Computed values

When NiAg2Cu2Ir2 in Cm is calculated with PBEsol, the average DOS within approximately ±0.4 eV of the Fermi level is 1.127 states/eV per atom. When HfWSi in Pnma is calculated with WC, the average DOS within approximately ±0.4 eV of the Fermi level is 0.404 states/eV per atom. We ran HSE06 on Zr-site Sc (ScZr) (site 1 of 2) in ordered Zr0.75Ti0.25O2 in Cmmm (sublattice concentration 1/6) and found that its calculated width of the largest electronic gap close to E_F is 4.106 eV and its calculated HOMO-LUMO energy gap ΔE_HL is 0.000 eV. We ran optPBE-vdW on a neutral Cu monovacancy (VCu) (next to 9 Cu and 3 Rh) in Rh2Cu5 in P-1 (28-atom supercell) and found that its average DOS within approximately ±0.4 eV of the Fermi level is 1.012 states/eV per atom.